Simulation summary

When an O atom (bonded to 1 Ga and 2 Zn at 1.82 to 1.94 Å) in non-crystalline Ga-Zn oxide of metal composition Ga:Zn = 2:1 (defect-free, quenched sample 5) is calculated with r2SCAN with semicore states (remark: such values missed their lab check; a learned potential made the glass), the ¹⁷O quadrupolar coupling constant C_Q is 3.93 MHz. We ran HSE06 on r2SCAN geometries on an O atom (bonded to 1 Ga and 2 Zn; 2.10 Å from the defect) at interstitial H (charge -1; as a hydroxyl; nearest metals Zn at 2.3 Å, Zn at 2.5 Å, Zn at 2.8 Å, Zn at 3.0 Å and Zn at 3.4 Å) in amorphous Ga-Zn oxide (Ga:Zn = 1:5) (remark: such values missed their lab check; a learned potential made the glass; metals trap two of the electrons, and in HSE06 such forms are almost never as stable as charge +1; includes a lasting rearrangement of the glass) and found that its ¹⁷O quadrupolar coupling constant C_Q is 4.81 MHz. We ran r2SCAN on an O atom (bonded to 1 In and 2 Ga; 3.97 Å from the defect) at an O vacancy (charge +2; the missing O was bonded to 3 Ga; nearest metals Ga at 2.2 Å, Ga at 2.3 Å, Ga at 2.3 Å, Ga at 3.4 Å and In at 3.4 Å) in non-crystalline In-Ga oxide of metal composition In:Ga = 1:5 (remark: such values missed their lab check; a learned potential made the glass) and found that its ¹⁷O quadrupolar coupling constant C_Q is 5.25 MHz and its quadrupolar asymmetry is 0.51. We ran HSE06 on r2SCAN geometries on an O atom (bonded to 1 In and 3 Zn; 2.48 Å from the defect) at interstitial H (charge -1; as H on metal; nearest metals Zn at 1.6 Å, Zn at 1.7 Å, Zn at 2.7 Å, In at 2.9 Å and Zn at 3.2 Å) in non-crystalline In-Zn oxide of metal composition In:Zn = 1:3 (remark: such values missed their lab check; a learned potential made the glass; usually not the lowest form at this charge; includes a lasting rearrangement of the glass) and found that its ¹⁷O quadrupolar coupling constant C_Q is -1.44 MHz. We ran r2SCAN on an O atom (bonded to 3 In; 3.76 Å from the defect) at interstitial H (charge +1; as a hydroxyl; nearest metals In at 2.3 Å, Ga at 2.4 Å, Ga at 2.7 Å, In at 3.0 Å and In at 3.2 Å) in non-crystalline In-Ga oxide of metal composition In:Ga = 2:1 (remark: such values missed their lab check; a learned potential made the glass) and found that its ¹⁷O quadrupolar coupling constant C_Q is 2.64 MHz and its quadrupolar asymmetry is 0.34. When an O atom (bonded to 1 In, 2 Ga and 1 Zn at 1.96 to 2.16 Å) in amorphous oxide with a metal composition of In:Ga:Zn = 1:3:2 (defect-free, quenched sample 8) is calculated with r2SCAN with semicore states (remark: such values missed their lab check; a learned potential made the glass), the ¹⁷O quadrupolar coupling constant C_Q is -3.04 MHz. We ran LAK on r2SCAN geometries on an O atom (bonded to 1 In and 2 Ga; to 3 Ga without the defect; 1.69 Å from the defect) at an O vacancy with one H 4.3 Å away (charge +1; as H on metal; the missing O was bonded to 1 In and 2 Ga; the metals nearest to the vacant site are Ga at 1.9 Å, In at 2.0 Å, Ga at 2.3 Å, In at 2.9 Å and Ga at 3.5 Å) in amorphous In-Ga oxide (In:Ga = 1:2) (remark: such values missed their lab check; a learned potential made the glass) and found that its ¹⁷O quadrupolar coupling constant C_Q is 5.66 MHz. When an O atom (bonded to 2 In and 2 Zn; 2.59 Å from the defect) at interstitial H (charge -1; as H on metal; nearest metals Zn at 1.6 Å, In at 2.2 Å, Zn at 2.4 Å, Zn at 3.1 Å and In at 3.3 Å) in amorphous In-Zn oxide (In:Zn = 1:2) is calculated with LAK on r2SCAN geometries (remark: such values missed their lab check; a learned potential made the glass; usually not the lowest form at this charge), the ¹⁷O quadrupolar coupling constant C_Q is 3.21 MHz. We ran LAK on r2SCAN geometries on an O atom (bonded to 3 In and 1 Zn; 2.97 Å from the defect) at an O vacancy holding one H (charge +1; as H on metal; the missing O was bonded to 2 In, 1 Ga and 1 Zn; nearest metals Ga at 1.8 Å, Zn at 2.3 Å, In at 2.6 Å, In at 2.9 Å and In at 3.1 Å) in amorphous In-Ga-Zn oxide (In:Ga:Zn = 3:1:1) (remark: such values missed their lab check; a learned potential made the glass; the sign means little, as η is near 1) and found that its ¹⁷O quadrupolar coupling constant C_Q is 1.25 MHz. When an O atom (bonded to 1 In, 1 Ga and 1 Zn; to 1 In, 1 Ga and 2 Zn without the defect; 2.11 Å from the defect) at an O vacancy (charge +2; the missing O was bonded to 1 In and 2 Zn; nearest metals Zn at 2.0 Å, Zn at 2.4 Å, In at 2.7 Å, Ga at 3.1 Å and Ga at 3.5 Å) in amorphous In-Ga-Zn oxide (In:Ga:Zn = 1:1:2) is calculated with HSE06 on r2SCAN geometries (remark: such values missed their lab check; a learned potential made the glass), the ¹⁷O quadrupolar coupling constant C_Q is -4.00 MHz. We ran LAK on r2SCAN geometries on an O atom (bonded to 2 In and 2 Zn; 2.77 Å from the defect) at interstitial H (charge -1; as H on metal; nearest metals Zn at 1.6 Å, Zn at 1.7 Å, Zn at 2.8 Å, Zn at 2.8 Å and Ga at 3.0 Å) in amorphous In-Ga-Zn oxide (In:Ga:Zn = 2:1:3) (remark: such values missed their lab check; a learned potential made the glass; usually not the lowest form at this charge) and found that its ¹⁷O quadrupolar coupling constant C_Q is -2.77 MHz. We ran HSE06 on r2SCAN geometries on an O atom (neighbours Ga at 1.82 Å (which has 4 O), Zn at 1.89 Å (3 O), Ga at 1.91 Å (4 O); 2.81 Å from the defect) at an O vacancy (charge 0; the missing O was bonded to 2 Ga and 1 Zn; nearest metals Zn at 1.4 Å, Ga at 1.7 Å, Ga at 3.0 Å, Ga at 3.1 Å and Ga at 3.4 Å) in amorphous Ga-Zn oxide (Ga:Zn = 1:1) (remark: such values missed their lab check; a learned potential made the glass) and found that its ¹⁷O quadrupolar coupling constant C_Q is 5.29 MHz and its quadrupolar asymmetry is 0.02. We ran r2SCAN with semicore states on an O atom (bonded to 3 Ga at 1.84 to 1.98 Å) in amorphous Ga-Zn oxide (Ga:Zn = 5:1) (defect-free, quenched sample 4) (remark: such values missed their lab check; a learned potential made the glass) and found that its ¹⁷O quadrupolar coupling constant C_Q is 5.39 MHz. When an O atom (bonded to 2 In and 1 Ga; 2.66 Å from the defect) at interstitial H (charge -1; as H on metal; nearest metals Zn at 1.6 Å, In at 2.4 Å, Ga at 2.9 Å, In at 3.0 Å and In at 3.0 Å) in amorphous In-Ga-Zn oxide (In:Ga:Zn = 4:1:1) is calculated with LAK on r2SCAN geometries (remark: such values missed their lab check; a learned potential made the glass; usually not the lowest form at this charge; the sign means little, as η is near 1), the ¹⁷O quadrupolar coupling constant C_Q is 3.82 MHz. When an O atom (bonded to 4 In; 2.63 Å from the defect) at an O vacancy holding two H (charge +2; as one H on metal and a hydroxyl; the missing O was bonded to 3 In and 1 Ga; nearest metals In at 2.1 Å, Ga at 2.2 Å, In at 2.2 Å, In at 2.5 Å and In at 3.4 Å) in amorphous In-Ga oxide (In:Ga = 3:1) is calculated with HSE06 on r2SCAN geometries (remark: such values missed their lab check; a learned potential made the glass), the ¹⁷O quadrupolar coupling constant C_Q is -3.04 MHz. We ran HSE06 on r2SCAN geometries on an O atom (bonded to 1 In and 3 Zn; 3.54 Å from the defect) at an O vacancy holding one H (charge +1; as H on metal; the missing O was bonded to 2 In and 2 Zn; nearest metals Zn at 2.0 Å, Zn at 2.0 Å, In at 2.2 Å, In at 2.9 Å and Zn at 3.2 Å) in non-crystalline In-Zn oxide of metal composition In:Zn = 1:5 (remark: such values missed their lab check; a learned potential made the glass; the sign means little, as η is near 1) and found that its ¹⁷O quadrupolar coupling constant C_Q is -2.35 MHz. When an O atom (bonded to 2 Ga and 2 Zn; 3.58 Å from the defect) at interstitial H (charge +1; as a hydroxyl; nearest metals Ga at 2.4 Å, Ga at 2.4 Å, Zn at 2.6 Å, Zn at 2.7 Å and In at 2.8 Å) in amorphous oxide with a metal composition of In:Ga:Zn = 1:2:1 is calculated with r2SCAN (remark: such values missed their lab check; a learned potential made the glass), the ¹⁷O quadrupolar coupling constant C_Q is 3.85 MHz and the quadrupolar asymmetry is 0.70. When an O atom (bonded to 4 In; 2.48 Å from the defect) at an O vacancy (charge +2; the missing O was bonded to 3 In; nearest metals In at 2.1 Å, In at 2.2 Å, In at 2.5 Å, In at 3.4 Å and In at 3.8 Å) in In₂O₃ in the amorphous phase is calculated with r2SCAN (remark: such values missed their lab check; a learned potential made the glass), the ¹⁷O quadrupolar coupling constant C_Q is 3.39 MHz and the quadrupolar asymmetry is 0.34. We ran HSE06 on r2SCAN geometries on an O atom (bonded to 4 In and 1 Zn; 3.40 Å from the defect) at an O vacancy (charge 0; the missing O was bonded to 2 In, 1 Ga and 1 Zn; nearest metals Zn at 1.5 Å, Ga at 1.7 Å, In at 2.2 Å, In at 2.7 Å and In at 3.2 Å) in amorphous oxide with a metal composition of In:Ga:Zn = 3:2:1 (remark: such values missed their lab check; a learned potential made the glass) and found that its ¹⁷O quadrupolar coupling constant C_Q is -1.61 MHz. When an O atom (bonded to 4 In; 3.26 Å from the defect) at an O vacancy with one H 4.4 Å away (charge -1; as H on metal; the missing O was bonded to 2 In and 2 Zn; the metals nearest to the vacant site are In at 1.8 Å, In at 2.0 Å, Zn at 2.2 Å, Zn at 3.2 Å and In at 3.5 Å) in non-crystalline In-Zn oxide of metal composition In:Zn = 2:1 is calculated with LAK on r2SCAN geometries (remark: such values missed their lab check; a learned potential made the glass; the structure isn't a minimum in HSE06; it may ionize in a larger cell; metals trap two of the electrons, and in HSE06 such forms are almost never as stable as charge +1), the ¹⁷O quadrupolar coupling constant C_Q is -2.28 MHz. We ran HSE06 on r2SCAN geometries on an O atom (bonded to 3 Ga; 3.76 Å from the defect) (the lower in coupling of 2 such) at interstitial H (charge -1; as a hydroxyl; nearest metals Ga at 2.3 Å, Ga at 2.3 Å, Ga at 2.4 Å, Ga at 2.5 Å and Ga at 2.9 Å) in Ga₂O₃ in the amorphous phase (remark: such values missed their lab check; a learned potential made the glass; metals trap two of the electrons; includes a lasting rearrangement of the glass) and found that its ¹⁷O quadrupolar coupling constant C_Q is 4.21 MHz. When an O atom (bonded to 1 Ga and 3 Zn; 3.56 Å from the defect) at an O vacancy holding one H (charge +1; as H on metal; the missing O was bonded to 1 Ga and 3 Zn; nearest metals Ga at 1.9 Å, Zn at 2.0 Å, Zn at 2.5 Å, Zn at 2.6 Å and Zn at 3.5 Å) in non-crystalline Ga-Zn oxide of metal composition Ga:Zn = 1:2 is calculated with LAK on r2SCAN geometries (remark: such values missed their lab check; a learned potential made the glass; the sign means little, as η is near 1), the ¹⁷O quadrupolar coupling constant C_Q is 2.37 MHz. When an O atom (neighbours Ga at 1.87 Å (which has 4 O), Zn at 1.97 Å (4 O), Zn at 2.08 Å (4 O), Ga at 2.10 Å (5 O); 2.49 Å from the defect) at interstitial H (charge -1; as H on metal; nearest metals Ga at 1.7 Å, Zn at 1.8 Å, Ga at 2.8 Å, Ga at 3.0 Å and Ga at 3.1 Å) in amorphous oxide with a metal composition of In:Ga:Zn = 1:4:1 is calculated with HSE06 on r2SCAN geometries (remark: such values missed their lab check; a learned potential made the glass; usually not the lowest form at this charge), the ¹⁷O quadrupolar coupling constant C_Q is -2.86 MHz and the quadrupolar asymmetry is 0.26. When an O atom (bonded to 3 In; 1.81 Å from the defect) at interstitial H (charge -1; as a hydroxyl; nearest metals In at 2.6 Å, In at 2.7 Å, In at 2.7 Å, In at 2.8 Å and In at 2.9 Å) in amorphous In-Ga-Zn oxide (In:Ga:Zn = 2:3:1) is calculated with r2SCAN (remark: such values missed their lab check; a learned potential made the glass; it may ionize in a larger cell; metals trap two of the electrons, and in HSE06 such forms are almost never as stable as charge +1; includes a lasting rearrangement of the glass), the ¹⁷O quadrupolar coupling constant C_Q is 3.75 MHz and the quadrupolar asymmetry is 0.89.